Calculated properties

Compound, System, Functional, Remark, "d_min(Ag–X), X = any neighbouring atom [angstrom]"
Ag interstitial in amorphous SiOCN with an H content of 11%, "defect charge 0, energetically preferred site of each cell, arithmetic mean over cells", r²SCAN, this method missed its lab check; the glass is a bond-switching model, 2.47